Calculated properties

## BiPTa2O4S4 (#8), 2D form, 1-layer slab
PBE results
mh* (harmonic average over directions): 2.601 m_e

## Sr3ZrHf2O9 (#65)
r2SCAN results
remark: doubtful
mh* (harmonic average over directions): 1.248 m_e

## ditantalum pentoxide (#55)
r2SCAN results
remark: doubtful
mh* (harmonic average over directions): 4.513 m_e

## In4Al4P4Sb3As (#160)
PBE results
remark: doubtful: the gap is so narrow that the bands may be inverted
mh* (harmonic average over directions): 0.108 m_e